{"compound": "bare W(110)", "system": "reaction HfCl4 → HfCl3* + Cl* at a full inhibitor layer of pinacolborane (bound by HBpin → BC6H12O2* + ½ H2; 2.7 per nm²), 1.48 nm² cell, gas at 10 Pa", "method": "transition-state theory on optB88-vdW//r²SCAN+rVV10", "remark": "not checked against measurements; from a constrained structure, not a true saddle; the inhibitors move aside, over an unknown barrier; the product can fall back, so it assumes a further step that takes 1 s; the top may be a constrained point on the way into the layer; with estimated vibrations", "log10 of the net rate per site in s⁻¹ at 150 °C, ignoring competing reactions": -12.0, "log10 of the net rate per site in s⁻¹ at 250 °C, ignoring competing reactions": -12.4, "log10 of the net rate per site in s⁻¹ at 350 °C, ignoring competing reactions": -12.6}